Simulation summary

Crystal	Symmetry	Case	observed	Functional	Remark	Result
ordered CaIrGa0.5Al0.5	C2/c	(001) facet, thickness t = 4.2 Å	-	BLYP	doubtful	work function 2.18 eV
Al2In2NP3	P3m1	(11-20) facet, thickness t = 5.8 Å	-	r2SCAN+D4	-	electron affinity 4.22 eV
Pt3Nb5O	P6_3/mcm	neutral Pt antisite on the Nb site (PtNb) (8-fold site), pure-element reservoirs, 36-atom supercell	-	r2SCAN	doubtful	formation energy 0.47 eV
HfGe	Fm-3m	-	-	WC	-	density of states within about 0.2 eV of the Fermi level 0.275 states/eV per atom; mean Fermi velocity 4.847 10⁵ m/s
Be2C	Fm-3m	-	-	SG4	-	bulk modulus 207 GPa
ZnSnAsSb	Cc	(010) surface, 4.3 Å film	-	HISS+SOC	doubtful: it includes the strain energy of another functional's geometry	surface energy 0.50 J/m2
rock-salt ScN	Fm-3m	Cd substituting for Sc, 1 in 27	undoped ScN (Fm-3m): band gap 0.9 eV	mBEEF	-	calculated widest gap near the Fermi level 0.727 eV; calculated gap between filled and empty levels 0.000 eV
Mo4NbTi	Cmmm	(100) facet, thickness t = 8.9 Å	-	HSE06	-	density of states within about 0.2 eV of the Fermi level 0.678 states/eV per atom